Crystal	Symmetry	Case	Method	Remark	Result
cyclo[CCH(O)CHCHCHCH]_ads → cyclo[CCCH(O)CHCHCH]_ads + H_ads at the ruthenium (10-11) surface	-	-	optB88-vdW//rev-vdW-DF2	the same calculation in rev-vdW-DF2 missed its lab check	transition-state energy relative to the adsorbed reactant 0.56 eV
Zr monovacancy in a-Ru50Zr50	-	mean over sites	r2SCAN meta-GGA	not checked against measurements; a learned potential made the glass; only 1 site gave a value; sites were chosen for an easy hop of the host's atom	E_form with bulk Zr as the reference 3.12 eV
OSG network (SiCOH) of composition Si22C22O33H66 with as many CH3 groups as silicon atoms	-	reaction Si-O + H2 → Si-H + H-O of one molecule with one Si-O bond, lowest found in a search over such bonds	r2SCAN on r2SCAN+rVV10 geometries	barely checked against measurements; the glass is a bond-switching model; probably about 0.2 eV too low, to judge by coupled cluster on molecules	E(TS) − E(free molecule) − E(empty glass) 2.53 eV
m-HfO2	-	Re_Hf, net spin 1 μB at charge -4 and 0 μB at charge -5	HISS	an unsure charge correction; the host also self-traps holes; such values missed their lab check	emission FWHM at 0 K for hole capture in charge state -5 0.48 eV
single O-for-Ni substitution 3.3 Å under the mixed Ni–Si termination of NiSi(010)	-	axes b < a < c, O relaxes off the site	RPBE on rescaled rev-vdW-DF2 geometries	the same calculation in rev-vdW-DF2 missed its lab check on pure metals	ΔE_subst with H2O(g) → O + H2(g) as the O source and ferromagnetic Ni(s) as the Ni sink 2.51 eV; ΔE_seg (this site minus the equivalent site at 5.0 Å depth) -0.18 eV
gas-phase reaction AlCl2Br → AlClBr + Cl	-	-	r2SCAN-D4//PBE0-D3(BJ)	not checked against measurements	bond dissociation enthalpy (BDE) at 298 K 469.8 kJ/mol
Si2H6/a-InGaZnO4 with 6.9 surface OH groups per nm²	-	coverage 0.86 per nm², reacted: split into SiH4 (unbound) and SiH2 (on O), 1 Si-Si and 1 Si-H bonds opened and 1 Si-H bond formed	RPBE-D3//r2SCAN+rVV10	not checked against measurements; electrons probably enter the slab's conduction band, so it's sensitive to the cell and method; one small patch, and a learned potential made the glass; the surface is metastable, as it has a lower form; other products may be lower	adsorption energy of the reacted state relative to the gas-phase molecule (negative if exothermic) -1.20 eV
α-cristobalite SiO2(101) with 4.9 Si-H per nm²	-	etch step (*O)3SiH + HF(g) → (*O)3SiF + H2(g) (HF replacing H), 1.63 nm² cell	transition-state theory on HSE06-D3(BJ)//r2SCAN+rVV10	r2SCAN+rVV10 missed its lab check on barriers	base-10 logarithm of the reaction rate in s⁻¹ per unoccupied site, starting from the gaseous reactant at 1 Torr and 25 °C -18.9; base-10 logarithm of the reaction rate in s⁻¹ per unoccupied site, starting from the gaseous reactant at 1 Torr and 250 °C -9.5; base-10 logarithm of the reaction rate in s⁻¹ per unoccupied site, starting from the gaseous reactant at 1 Torr and 600 °C -4.4; log10(k/s⁻¹) for barrier crossing from the adsorbed state at 25 °C -13.3; log10(k/s⁻¹) for barrier crossing from the adsorbed state at 250 °C -2.4
Zr4Al3	P6/mmm, hexagonal	V_Al	RPBE + defect scattering theory	not checked against measurements	direction-averaged residual resistivity per atomic percent in the dilute limit 17.5 μΩ cm per at.%
In2O3 (Ia-3) with Sb on 3.12% of the In sites (9.5×10²⁰ cm⁻³)	-	periodic array of neutral dopants, site beside 6 O, at the undoped r2SCAN lattice, site symmetry -3, no spin-orbit coupling	r2SCAN meta-GGA	not checked against measurements; another form is close in energy, and other methods may prefer it	impurity scattering potential for electrons (rms matrix element times cell volume) at q = 0.62 Å⁻¹ and 1.21 eV from the conduction band edge 150 eV Å³
Mo(110) (clean surface)	-	reaction Mo(PhEt)2 → C16H19Mo* + H* (by C-H scission; Mo(PhEt)2 = bis(ethylbenzene)molybdenum) at a full inhibitor layer of pyridine (bound by pyridine → C5H4N* + ½ H2; 4.6 per nm²), 1.54 nm² cell	r2SCAN+rVV10	not checked against measurements	Ea from the adsorbed state 2.04 eV
Ca2Ni12As7	P-6, hexagonal	r2SCAN structure	r2SCAN + Boltzmann transport with a constant mean free path	this method missed its lab check; the mean Hall coefficient's sign depends on the scattering that is assumed; the bands' parts of the mean Hall coefficient nearly cancel, so unequal scattering could change even its sign; so anisotropic that a polycrystal's value can lie far from the mean	ordinary Hall effect (OHE) coefficient in a weak a-axis magnetic field at 295 K (negative for electrons) 0.144 ×10⁻¹⁰ m³/C; ordinary Hall coefficient R0 in the low-field limit (T = 295 K, H ∥ c, negative for electrons) -1.76 ×10⁻¹⁰ m³/C; ordinary Hall effect (OHE) coefficient averaged over orientations at 295 K (weak field, negative for electrons) -0.492 ×10⁻¹⁰ m³/C
aqueous-phase reaction of H2O with SiH2(OH)-SiH2SiH3 (Si cluster model) that breaks the Si-Si bond	-	3 further explicit waters, in pure water, direct path with no adduct	LC-ωPBE-D3(BJ)/SMD//B3LYP-D4	this method missed its lab check; the change with temperature is unreliable	log₁₀(k_TST/s⁻¹) per bond (pure H₂O, 80 °C) -4.6; log₁₀(k_TST/s⁻¹) per bond (pure H₂O, 160 °C) -2.9
reaction iPr-amd* → CH3CH(CH2)NC(CH3)NCH(CH3)CH3* + H* on Al-terminated θ-CuAl2(001)	-	iPr-amd: N,N'-diisopropylacetamidinate	rev-vdW-DF2	not checked against measurements	reaction energy at infinite separation of the adsorbed species 0.22 eV
gas-phase dissociative ionization e⁻ + GaCl2(OPh) → GaCl(OPh)⁺ (rearranged) + Cl + 2 e⁻	-	-	ωB97M-V//ωB97X-D3(BJ)	not checked against measurements	0 K thermochemical threshold energy 11.53 eV
In-Ga-O in the amorphous phase (In:Ga at. ratio 2:1)	-	In atom (bonded to 6 O; to 7 O without the defect; 2.64 Å from the defect) at an O vacancy (charge 0; the missing O was bonded to 4 In; nearest metals In at 1.9 Å, In at 2.1 Å, In at 2.2 Å, In at 2.6 Å and In at 3.6 Å)	LAK on r2SCAN geometries	such values missed their lab check, which had only other elements; a learned potential made the glass; it may ionize in a larger cell	quadrupole coupling constant C_Q of ¹¹⁵In -227 MHz
OH⁻ attack on a GeF3-SiH3 cluster representing SiGe with Ge–Si bond rupture in aqueous medium	-	3 further explicit waters, etchant at 1 mol/L, associative path	ωB97M-V/SMD//B3LYP-D4	this method missed its lab check; ωB97M-V's barriers for Ge and SiGe are far above those from measured etch rates	Gibbs energy of activation at 25 °C taken as the largest increase from the reactants or any preceding minimum 154.2 kJ/mol; base-10 logarithm of the per-bond Eyring rate in s⁻¹ at 25 °C and an etchant concentration of 1 mol L⁻¹ -14.2; Eyring log(k2/M⁻¹ s⁻¹) per bond at 25 °C and infinite dilution -1.8
beta-Ga2O3	C2/m	interstitial C, net spin 1 μB at charge +1 and 0 μB at charge 0, in a metastable form at charge +1	HSE06 hybrid DFT	one charge is never the lowest (negative U); the host also self-traps holes; such barriers missed their lab check, and real ones can be far lower	hole capture barrier Eb (classical, CCD, initial charge state q = 0) 0.69 eV; Marcus-theory energy barrier to hole capture, initial charge 0 0.49 eV
non-crystalline Al2O3 with 7.2 surface OH groups per square nanometer	-	chlorotrimethylsilane adsorbed, 1.11 nm² cell	r2SCAN+rVV10	one patch of a glass that a learned potential made; the slab has a lower form	d_min(Cl_molecule–H_surface) 2.29 angstrom; q_Bader of the adsorbed molecule 0.01 e
Hf(NMe2)4 adsorbed on GaN(0001), with NH2 on three in four of the top Ga atoms and NH3 on the rest	-	coverage 0.95 per nm², intact	r2SCAN+rVV10	not checked against measurements; the slab has an unscreened polarization field	electronic adsorption energy ΔE_ads, exothermic negative -0.75 eV
gas-phase ion-pair formation e⁻ + P(NMe2) → P⁻ + NMe2⁺ + e⁻	-	-	ωB97M-V//ωB97X-D3(BJ)	not checked against measurements; a ground state's spin is unsure; the ion is taken intact, though it has a lower isomer	0 K thermochemical threshold energy 11.04 eV
scission of surface-bound Al(CH3)F2 into surface-bound AlF2 and CH3 on the Al/Co termination of CoAl(110)	-	-	rev-vdW-DF2	this method missed its lab check; no saddle, as the path falls straight to the products	E_max(proposed path) − E(adsorbed reactant) 0.18 eV; apparent barrier along the proposed path, referenced to the gas-phase reactant -1.49 eV
an adlayer of (CH3)3CN on Si-terminated hexagonal MoSi2(10-11)	-	1.78 nm² cell	rev-vdW-DF2	not checked against measurements; the surface itself rearranges; may be far too high, as forms that rebuild the surface were set aside	mean formation energy per adsorbate at 4.5 per nm², referenced to CH4(g), NH3(g) and H2(g) 2.72 eV
unsupported 5-cation-layer ZrO2 (101) slab cleaved from the tetragonal P42/nmc phase	-	indexed on a 3.6 × 3.6 × 5.2 Å cell, 1×2 cell, bare	r2SCAN+rVV10	not checked against measurements	specific surface energy (mean of both faces) 1.4 J/m2; energy above the bulk monoclinic (P21/c) polymorph 470.2 meV per cation; energy of the parent bulk crystal relative to the bulk monoclinic (P21/c) phase 60.9 meV per cation; magnitude of the vacuum-level offset between the two faces 0.00 eV
10-cation-layer free-standing (11-20) slab of hexagonal wurtzite AlN (P63mc)	-	with 3 H2O taken up on each face per 27 Å² cell	r2SCAN on r2SCAN+rVV10 geometries	not checked against measurements; sensitive to the arrangement of H	magnitude of the vacuum-level offset between the two faces 0.00 eV
beta-Si3N4	-	Mg_Si, charge -2, Cs symmetry, local vibrational mode: the 3rd highest of 3, mostly of atoms other than the defect's Mg	RPBE at r2SCAN's lattice	may lie within the host's longitudinal optical band	harmonic wavenumber 1181 cm-1
O3 adsorbed on bare Pt(111)	-	coverage 0.94 per nm², reacted: split into O2 (on Pt) and O (on Pt), 1 O-O bond opened	rev-vdW-DF2	the same calculation in r2SCAN+rVV10 missed its lab check; other products may be lower	adsorption energy of the reacted state relative to the gas-phase molecule (negative if exothermic) -3.35 eV
polar Pca2₁ Hf0.5Zr0.5O2 with cation-site Nb and anion-site N fractions of 6.25% and 3.12% respectively	-	stress-free, one quasi-random Hf15Zr15Nb2O62N2 cell	HSE06 hybrid DFT	-	εr^S (static, mean) 24.2; static dielectric constant along the long a axis at fixed strain 20.0; clamped static relative permittivity along b 26.2; clamped static relative permittivity along the polar axis c 26.3
cubic Y2O3	Ia-3, cubic	Au_i	r2SCAN with HSE06 band edges	a lower state may be missing; the carriers may be the host's own; the guest may have taken a host atom's site; a further charge may be stable	lowest stable charge state -1 e
Ir	Fm-3m	under a constant hydrostatic pressure of 8 GPa, in shear on (111) along [11-2], other stresses relaxed, stress and strain counted from the hydrostatic state	DFT (PBEsol)	past the first instability in r2SCAN	true shear stress at a shear strain of 12.2% 21.1 GPa; true shear stress at a shear strain of 14% 22.0 GPa; true shear stress at a shear strain of 15.5% 22.2 GPa; true shear stress at a shear strain of 17.5% 21.8 GPa; true shear stress at a shear strain of 21% 17.7 GPa
reaction AlCpCl* → AlCl* + (Cp)* on Al/Ir-terminated IrAl(110)	-	-	RPBE//rev-vdW-DF2	-	transition-state energy relative to the adsorbed reactant 0.36 eV
manganese–nickel neutral-atom pair in isolation	-	lowest electronic state found, spin-unrestricted	scalar-relativistic r2SCAN	-	⟨S²⟩ at 1.2 Å 3.88; ⟨S²⟩ at 1.3 Å 8.78; ⟨S²⟩ at 1.4 Å 8.80; ⟨S²⟩ at 1.5 Å 8.82; ⟨S²⟩ at 1.6 Å 8.84; ⟨S²⟩ at 1.8 Å 8.88